Simulation summary

[r²SCAN+U] Mo1 O6 V3 [R3, rhombohedral]: magnetic moment per atom = 0.00 Bohr magnetons per atom
[r²SCAN] Li5Tl2 [R-3m]: magnetic moment per atom = 0.00 Bohr magnetons per atom
[rev-vdW-DF2] Bi4 S1 Te5 [R-3m, rhombohedral]: magnetic moment per atom = 0.00 Bohr magnetons per atom
[HSEsol] Mg3 Te4 Zn1 [P-43m, cubic]: magnetic moment per atom = 0.00 Bohr magnetons per atom
[r²SCAN] Bi1 La3 O2 [I4/mmm, tetragonal]: magnetic moment per atom = 0.00 Bohr magnetons per atom
[r²SCAN] Cu2 Mn1 Te4 Zn1 [I-42m, tetragonal]: magnetic moment per atom = 0.39 Bohr magnetons per atom
[r²SCAN] S1 Zr3 [P4_2/n, tetragonal]: magnetic moment per atom = 0.00 Bohr magnetons per atom
[r²SCAN] Bi1 C1 Sc3 [Pm-3m, cubic]: magnetic moment per atom = 0.00 Bohr magnetons per atom
[r²SCAN] Ge3 Ti2 Zn1 [Amm2, orthorhombic]: magnetic moment per atom = 0.00 Bohr magnetons per atom
[r²SCAN+rVV10] Cu1 Rh2 Se4 [Fd-3m, cubic]: magnetic moment per atom = 0.00 Bohr magnetons per atom
[r²SCAN+U] Co1 Nd2 O6 Pt1 [P2_1/c, monoclinic] (remark: 4f moments left out): magnetic moment per atom = 0.00 Bohr magnetons per atom
[vdW-DF-cx] Bi1 In1 S3 [P2_1/m, monoclinic]: magnetic moment per atom = 0.00 Bohr magnetons per atom
[r²SCAN] Ba1 Co1 O6 Te1 [P312, trigonal] (remark: the magnetic order is undecided): magnetic moment per atom = 0.11 Bohr magnetons per atom
[r²SCAN] B1 Hf4 N2 [C2/m, monoclinic]: magnetic moment per atom = 0.00 Bohr magnetons per atom
[r²SCAN] K1 Nb3 O8 [Cmcm, orthorhombic]: magnetic moment per atom = 0.00 Bohr magnetons per atom
[r²SCAN+U] In2Ti2O7 [Fd-3m]: magnetic moment per atom = 0.00 Bohr magnetons per atom
[r²SCAN+rVV10] O7 S1 Te2 [Pmn2_1, orthorhombic]: magnetic moment per atom = 0.00 Bohr magnetons per atom
[r²SCAN+U] double perovskite Ba2ZnUO6: magnetic moment per atom = 0.00 Bohr magnetons per atom
[r²SCAN+rVV10] Ga1 K1 Te2 [I-42d, tetragonal]: magnetic moment per atom = 0.00 Bohr magnetons per atom
[r²SCAN+rVV10] In5 S8 Zn1 [F-43m, cubic]: magnetic moment per atom = 0.00 Bohr magnetons per atom
[r²SCAN+rVV10] La2AlGe2 [C2/c]: magnetic moment per atom = 0.13 Bohr magnetons per atom
[r²SCAN] Cu1 N2 Sr2 [I4/mmm, tetragonal] (remark: the magnetic order is undecided): magnetic moment per atom = 0.20 Bohr magnetons per atom
[r²SCAN] AgAlSiO4 [R3c]: magnetic moment per atom = 0.00 Bohr magnetons per atom
[r²SCAN] Tl2GeS3 [P-1]: magnetic moment per atom = 0.00 Bohr magnetons per atom